First-principles data

When AuIr$_{3}$Y$_{4}$ (P4/mmm) is calculated with r²SCAN, the wavelength (dip in reflectance) is 420 nm and the reflectance (dip in reflectance) is 36 %. We ran r²SCAN on MgScB$_{4}$ (P6/mmm) and found that its wavelength (dip in reflectance) is 420 nm and its reflectance (dip in reflectance) is 28 %. When SnCu$_{2}$Pa (P6$_{3}$/mmc) is calculated with r²SCAN, the wavelength (dip in reflectance) is 500 nm and the reflectance (dip in reflectance) is 44 %. We ran r²SCAN on Al$_{4}$Au$_{4}$La (P4$_{2}$/nmc) and found that its wavelength (dip in reflectance) is 390 nm and its reflectance (dip in reflectance) is 52 %. When Zn$_{23}$Sc$_{6}$Ge (Fm-3m) is calculated with r²SCAN, the wavelength (dip in reflectance) is 510 nm and the reflectance (dip in reflectance) is 50 %. When Pd$_{5}$HfSc$_{4}$ (P4/mmm) is calculated with r²SCAN, the wavelength (dip in reflectance) is 440 nm and the reflectance (dip in reflectance) is 20 %. When Al$_{3}$Ru$_{4}$P (Pmmm) is calculated with r²SCAN, the wavelength (dip in reflectance) is 720 nm and the reflectance (dip in reflectance) is 27 %. We ran r²SCAN on PdNi$_{2}$Mn (P4/mmm) and found that its wavelength (dip in reflectance) is 700 nm and its reflectance (dip in reflectance) is 50 %. We ran r²SCAN on Y8P3NS4 (R-3m) and found that its wavelength (dip in reflectance) is 590 nm and its reflectance (dip in reflectance) is 7 %. We ran r²SCAN on B2 UAs and found that its wavelength (dip in reflectance) is 400 nm and its reflectance (dip in reflectance) is 40 %. We ran r²SCAN on SnNbTa (I4mm) and found that its wavelength (dip in reflectance) is 400 nm and its reflectance (dip in reflectance) is 48 %. We ran r²SCAN on Hf2PTe (P63/mmc) and found that its wavelength (dip in reflectance) is 420 nm and its reflectance (dip in reflectance) is 34 %. We ran r²SCAN on ScY$_{2}$CaSe$_{4}$ (P2/m) and found that its wavelength (dip in reflectance) is 490 nm and its reflectance (dip in reflectance) is 4 %. We ran r2SCAN+rVV10 on PuCeAs$_{2}$ (P4/mmm) and found that its wavelength (dip in reflectance) is 410 nm and its reflectance (dip in reflectance) is 33 %. When CoCaSi$_{3}$ (I4mm) is calculated with r²SCAN, the wavelength (dip in reflectance) is 400 nm and the reflectance (dip in reflectance) is 46 %. We ran r²SCAN on InAuPtLa (F-43m) and found that its wavelength (dip in reflectance) is 480 nm and its reflectance (dip in reflectance) is 31 %.